{"formula": "amorphous Si3N4 surface with 4.3 NH2 nm⁻² and 4.3 NH nm⁻²", "case": "reaction N-H* + MoO2Cl2 → N-MoO2Cl* + HCl at a full inhibitor layer of butyltrihydroxysilane (bound by Si(nBu)(OH)3 + NH2* → SiC4H11O3* + NH3; 3.4 per nm²), less one molecule per cell,, A = 1.16 nm², P = 10 Pa", "xc": "transition-state theory on r2SCAN+rVV10", "remark": "not checked against measurements; an unconfirmed saddle; its edge-sharing tetrahedra may be unusually reactive; one patch of a glass that a learned potential made; the reference layer relaxed to a lower form; the slab has a lower form; with estimated vibrations", "Arrhenius activation energy of the reaction from the adsorbed state (400 °C) [eV]": 0.31, "log10 of the prefactor of the reaction from the adsorbed state in s⁻¹ (400 °C)": 13.2, "log10 of the rate constant of the reaction from the adsorbed state in s⁻¹ (400 °C)": 10.9, "log10 of the reaction probability per collision (400 °C)": -1.8}
{"formula": "methylated a-SiO2 representing SiOCH, with surface densities of 2.8 nm⁻² for Si-CH3 and 1.4 nm⁻² for OH", "case": "reaction O-H* + SiH3(NSi2H6) → O-SiH3* + disilazane, A = 1.45 nm², P = 10 Pa", "xc": "transition-state theory on HSE06-D3(BJ)//r2SCAN+rVV10", "remark": "r2SCAN+rVV10 missed its lab check on sticking probabilities; one patch of a glass that a learned potential made; the slab may have a lower form", "Arrhenius activation energy of the reaction from the adsorbed state (250 °C) [eV]": 0.97, "log10 of the rate constant of the reaction from the adsorbed state in s⁻¹ (250 °C)": 1.9, "log10 of the reverse rate constant in s⁻¹ (250 °C)": -1.7, "log10 of the reaction probability per collision (250 °C)": -8.8}
{"formula": "bare ruthenium(0001)", "case": "reaction Ru(EtCp)2 → C14H17Ru* + H* (by C-H scission; Ru(EtCp)2 = bis(ethylcyclopentadienyl)ruthenium) at a full inhibitor layer of 1,2,4-triazole (bound by triazole → C2H3N3*; 3.8 per nm²), less one molecule per cell,, A = 1.57 nm², P = 10 Pa", "xc": "transition-state theory on rev-vdW-DF2//r2SCAN+rVV10", "remark": "not checked against measurements; with estimated vibrations", "Arrhenius activation energy of the reaction from the adsorbed state (250 °C) [eV]": 0.27, "log10 of the rate constant of the reaction from the adsorbed state in s⁻¹ (250 °C)": 10.2, "log10 of the reverse rate constant in s⁻¹ (250 °C)": 6.6, "log10 of the reaction probability per collision (250 °C)": -0.7}
{"formula": "bare W(110)", "case": "reaction Hf(NEtMe)4 → C12H31HfN4* + H* (by C-H scission; Hf(NEtMe)4 = tetrakis(ethylmethylamido)hafnium) at a full inhibitor layer of aniline (bound by aniline → C6H6N* + ½ H2; 2.0 per nm²), less one molecule per cell,, 1.48 nm² cell, gas at 10 Pa", "xc": "transition-state theory on optB88-vdW//r2SCAN+rVV10", "remark": "not checked against measurements; an unconfirmed saddle; with estimated vibrations", "Arrhenius activation energy of the reaction from the adsorbed state (250 °C) [eV]": 0.34, "log10 of the rate constant of the reaction from the adsorbed state in s⁻¹ (250 °C)": 9.8, "log10 of the reverse rate constant in s⁻¹ (250 °C)": 4.4, "log10 of the reaction probability per collision (250 °C)": 0.0}